With DFT-LDA, we obtain for LiF a net magnetic moment of 0.00 μB per atom.
Calculations on Sr$_2$NiNbO$_6$ (I4/mmm, No. 139) with r2SCAN meta-GGA yield a volume of 12.2 Å³ per atom.